First-principles data

rock-salt lead monoselenide, +0.5% isotropic strain within the (111) plane | GFN1-xTB (tight binding) | energy relative to the unstrained structure 0.347 meV atom⁻¹ | ⟨σ∥⟩ (tension positive) 0.436 GPa
In1 N2 Sc1 in #156, ε_[11̄00] = -2%, uniaxial | GW (G0W0 from LDA) | computed bandgap 2.25 eV